| Formula | Space group | Case | Functional | Remark | Result |
|---|---|---|---|---|---|
| α-quartz SiO2 | P3221 | Mg on Si's site next to N on O's site, charge +1, spin 1, about C1 symmetry, nucleus: O with 1 Si at 1.57 Å and 1 Mg at 1.84 Å, 2.86 Å from the atom with the most spin | HSE06 | - | isotropic part of the ¹⁷O hyperfine tensor -1.07 MHz; A_dip(¹⁷O) (A∥ = A_iso + 2A_dip) -1.53 MHz; ¹⁷O quadrupolar coupling constant C_Q -2.50 MHz; nuclear quadrupole coupling asymmetry η 0.29; Voronoi atomic spin population ρ 0.016 electrons; p-projected spin magnetization within the atom's PAW sphere 0.013 electrons |
| V_O at a (11-20) 180° domain wall in wurtzite ZnO | - | armchair-type inversion boundary, defect charge +2, wall area per defect 116 Å² | r2SCAN on r2SCAN+rVV10 geometries | not checked against measurements; uncorrected for its images' field, which can attract the wall | domain-wall binding energy of the defect (positive = bound) 0.175 eV; magnitude of the defect energy difference between the two domains 0.000 eV |
| Si-doped monoclinic ZrO2 (P21/c) with 3.12% of cation sites doped and uncompensated O vacancies on 3.12% of O sites | - | unstressed, disorder represented by a single Zr31SiO62 quasirandom cell | r2SCAN | not checked against measurements | shortest pseudocubic lattice parameter 5.160 angstrom; length of the middle pseudocubic axis 5.200 angstrom; maximum pseudocubic lattice parameter 5.338 angstrom |
| dissociative electron attachment to gas-phase TiF3(NH3) producing TiF3⁻ and NH3 | - | - | B2GP-PLYP-D3(BJ)//ωB97X-D3(BJ) | not checked against measurements | reaction threshold energy from thermochemistry at 0 K 0.12 eV |
| solid Hf2(C6H18N4Si)2(NMe2)4 (C6H18N4Si has SMILES CN(C)[Si]([N-2])(N(C)C)N(C)C) | - | molecular crystal in the P21/c structure, primitive cell of 2 formula units | r2SCAN+rVV10//rev-vdW-DF2 | the same calculation in rev-vdW-DF2 missed its lab check on differences between like compounds; melting and decomposition are ignored | log₁₀(P_sat/Pa) at 25 °C -13.7; log₁₀(P_sat/Pa) at 175 °C -2.1; log₁₀(P_sat/Pa) at 225 °C 0.1; log₁₀(P_sat/Pa) at 275 °C 2.0; subl. temp. (VP = 1 mmHg) 552 K |
| hydroxylated monoclinic ZrO2(-111), with 4.5 bridging OH per nm², carrying the product of O-H* + Ru(EtCp)2 → O-Ru(EtCp)* + EtCpH | - | reaction Ru(EtCp)* + H2 → RuH(EtCp)* + H* (with that H on an atom that held the fragment), simulation cell cross-section 1.33 nm² | r2SCAN+rVV10 | the precursor's own reaction is doubtful | H–O separation at the saddle point for the bond that forms 1.26 angstrom; Ru–H separation at the saddle point for the bond that forms 1.73 angstrom; H-H distance at the transition state, for a bond that the reaction breaks 1.04 angstrom; lower limit of the transition-state imaginary frequency 975 cm-1 |
| amorphous InGaZnO_x (In/Ga/Zn molar ratio 1/1/4) | - | O atom (neighbours Zn at 1.90 Å (which has 4 O), Zn at 1.91 Å (4 O), Zn at 1.92 Å (4 O); 3.19 Å from the defect) at an O vacancy holding one H (charge +1; as H on metal; the missing O was bonded to 1 Ga and 2 Zn; nearest metals Ga at 1.7 Å, Zn at 1.9 Å, Zn at 2.9 Å, Ga at 3.4 Å and Zn at 3.4 Å) | r2SCAN | not checked against measurements; a learned potential made the glass; without the cell's charged background, about 0.2 eV higher per unit of positive charge; with the core hole its sign may differ | ΔE_B(O 1s, initial state) with respect to the pristine-film O average -0.64 eV; ΔE_B(O 1s, initial state) with respect to the same site in the defect-free cell -0.27 eV |
| low-density a-InGaZnO4 (ρ = 5.24 g/cm³) | - | Ga atom (bonded to 4 O; 2.87 Å from the defect) at interstitial H (charge -1; as a hydroxyl; nearest metals Ga at 2.5 Å, In at 2.6 Å, In at 2.9 Å, Ga at 2.9 Å and In at 3.0 Å) | LAK on r2SCAN geometries | such values missed their lab check; a learned potential made the glass; metals trap two of the electrons, and in HSE06 such forms are almost never as stable as charge +1; includes a lasting rearrangement of the glass | ⁷¹Ga quadrupolar coupling constant C_Q 8.6 MHz |
| single Pd atom on unsupported graphene with a six-carbon pore, one hexagon in size, whose 6 pore-edge atoms are substituted by O | - | - | RPBE on r2SCAN+rVV10 geometries | the same calculation in r2SCAN+rVV10 missed its lab check | E_bind at the most favourable binding site, free-atom reference, positive when bound 0.90 eV; saddle-point energy for passing through, measured from the free-atom limit 0.10 eV; energy at the most stable site relative to an adatom on the pristine sheet -0.24 eV; energy at the top of the pass-through path measured from the adatom state on the pristine monolayer 0.75 eV |
| the gas-phase dissociative ionization e⁻ + CH2=CHCN → CH2CCN⁺ + H + 2 e⁻ | - | parent molecule: acrylonitrile | B2GP-PLYP-D3(BJ)//ωB97X-D3(BJ) | this method's mean absolute error is over its lab check's limit | reaction threshold energy from thermochemistry at 0 K 13.67 eV |
| dissociation step *Al(CH3)F → *AlF + *CH3 on the (111) facet of Mo | - | - | rev-vdW-DF2 | - | stretched Al-C bond length in the TS geometry (bond breaking) 3.55 angstrom; modulus of the imaginary harmonic frequency of the transition structure on a rigid slab 101 cm-1; q_Bader(ads) at the TS -0.30 e; zero-point energy correction to the forward activation energy -0.04 eV |
| In4 Rh2 Sc5 | Pbam, no. 55 | after r2SCAN structural relaxation, unit cell with c < a < b | r2SCAN | - | specific Sharvin conductance, (111) plane 0.411 ×10¹⁵ S/m² |
| loss of one H atom from adsorbed CH3CH2CH2CH3 to the surface, forming CH3CH2CH2CH2* and H*, on Al-terminated Al3Ti(110) | - | - | r2SCAN+rVV10//rev-vdW-DF2 | not checked against measurements | reaction energy relative to isolated adsorbed species, without coadsorbate interactions 0.58 eV |
| free-standing HfO2 slab (parent phase: monoclinic P21/c, orientation: (111), cation layers: 5) | - | 1-by-2 cell, both faces clean | r2SCAN+rVV10 | not checked against measurements | σ_surf along the 7.26 Å cell vector (tension-positive convention) 4.87 N/m; in-plane surface stress normal to the 7.26 Å lattice vector (positive = tensile) 2.11 N/m; absolute shear surface stress along the 7.26 Å lattice vector 1.44 N/m |
| hexagonal wurtzite AlN having Mg on 18.8% of its cation sites and compensating vacancies on 6.25% of its N sites | - | unstressed, disorder represented by a single Al39Mg9N45 quasirandom cell | PBEsol | the same calculation in r2SCAN+rVV10 missed its lab check | high-frequency dielectric constant perpendicular to the c axis 4.95; ε_zz^∞ (z ∥ c) 5.37 |
| the aqueous cleavage of the Si-O bond of SiF3-OSi(OH)3 (a cluster model of SiO2) by HF | - | 3 further explicit waters, etchant at 1 mol/L, associative path | ωB97M-V/C-PCM//B3LYP-D4 | this method missed its lab check | G(reactant complex) − G(separated reactants) at 25 °C 24.1 kJ mol⁻¹; Gibbs energy of activation for TS1 measured from the separated reactants (Si-F formation and H transfer, 25 °C) 33.9 kJ mol⁻¹; ΔG for forming the first intermediate, an adduct, from the separate reactants at 25 °C 2.7 kJ mol⁻¹; ΔG(TS2, Si–O formation + H transfer) vs. separated reactants at 25 °C 34.0 kJ mol⁻¹; second-intermediate free energy referenced to the free reactants (adduct, 25 °C) 31.9 kJ mol⁻¹; Gibbs free energy change for forming the third intermediate (adduct) from the isolated reactants at 25 °C 3.8 kJ mol⁻¹ |